DFT results

We ran optB88-vdW//rev-vdW-DF2 on the reaction RuCl2(CO)3* + H* → RuCl(CO)3* + HCl* on Ru(0001) precovered with 9.8 H per nm² (1.02 nm² cell) (remark: the same calculation in rev-vdW-DF2 missed its lab check on clean surfaces' barriers; the barrier may be too high, as the path starts above the reactants' lowest state; the barrier may be too low, as DFT didn't follow the whole path; DFT didn't follow the whole path) and found that its activation energy relative to the separately adsorbed reactants is 1.40 eV.
We ran ωB97M-V/SMD//B3LYP-D4 on Si–N bond scission by NH4⁺/HF2⁻ in water for the Si(NHSiH3)2(NH2)-NHSiH3 cluster model of silicon nitride (3 further explicit waters, etchant at 1 mol/L, its parts already together, associative path) (remark: this method missed its lab check) and found that its G_rel of the reactant complex (RC) at 25 °C, with the infinitely separated reactants set to zero is 3.1 kJ/mol, its relative Gibbs energy of TS1 (Si-F formation, 25 °C, separated reactants taken as zero) is 28.4 kJ/mol, its Gibbs free energy of the first intermediate (adduct) relative to the separated reactants at 25 °C is -36.1 kJ/mol, its free energy of the hydrogen-transfer transition state TS2 with respect to the isolated reactants at 25 °C is 1.7 kJ/mol, its free energy of intermediate 2 (an adduct) with respect to the isolated reactants at 25 °C is -0.4 kJ/mol and its free energy of the H-transfer transition state TS3 relative to the isolated reactants at 25 °C is 11.2 kJ/mol.
We ran PBE0-D3(BJ)/SMD//B3LYP-D4 with no outer waters and a literature proton hydration energy on the loss of H⁺ from [Ca(C2HO4)(H2O)6]⁺ to give [Ca(C2O4)(H2O)6] in water (ligand, in any protonation state: oxalate) (remark: the same calculation in ωB97M-V/SMD missed its lab check; the method's mean absolute error on like measurements is 4.1 log units) and found that its negative base-10 logarithm of the acid dissociation constant at 25 °C is 4.9.
We ran rev-vdW-DF2 on Al-terminated D0₂₃-ZrAl3(110) with adsorbed Al(N(CH3)2)3I and found that its smallest bond length between N of the adsorbate and Al of the surface is 2.04 angstrom, its max. Al-N bond length (adsorbate) is 1.95 angstrom, its max. C-N bond length (adsorbate) is 1.49 angstrom and its internal Al-I bond length of the adsorbate is 2.61 angstrom.
We ran rev-vdW-DF2 on an ordered monolayer of the carboxylic acid C7HF5O2 (R-COOH → RCOO* + ½ H2, R = pentafluorophenyl) on bare (111)-oriented rhodium surface (3.22 molecules per nm², 2 per cell) (remark: this kind of calculation missed its lab check; such tilts were far too large) and found that its average inclination of the tails to the substrate normal is 2.5 °.
When a vacancy of O next to a vacancy of O in HfSiO4 in I41/amd (charge +2, atom: Hf with 6 O at 2.09 to 2.15 Å, 2.4 Å from the defect) is calculated with PBEsol ΔSCF on r2SCAN geometries (remark: such values missed their lab check, which had only other elements; the frozen core may make Hf's shifts 10 to 20% too large), the Hf 4f core-level shift (CLS) referenced to the ideal bulk crystal is 0.71 eV.
We ran DFT-r2SCAN on an O vacancy with 2 N in place of 2 O beside it near the interface of orthorhombic Hf0.5Zr0.5O2(100) on amorphous SiO2 (0.7 Å into the orthorhombic Hf0.5Zr0.5O2 from interface 1) (remark: one site in one model; a metastable level in HSE06; includes a wider rearrangement of the stack; the same calculation in HSE06 missed its lab check) and found that its ε(+1/0) above the valence band of orthorhombic-phase Hf0.5Zr0.5O2 is 1.58 eV.
We ran RPBE//rev-vdW-DF2 on the reaction SiN(CH3)2* → N(CH3)2* + Si* on Ru/Si-terminated CsCl-type RuSi(110) precovered with 14.4 Si per nm² (0.97 nm² cell) (remark: not checked against measurements; the surface itself rearranges; an adsorbed state may be short-lived) and found that its reaction energy for separately adsorbed reactants and products is -0.10 eV.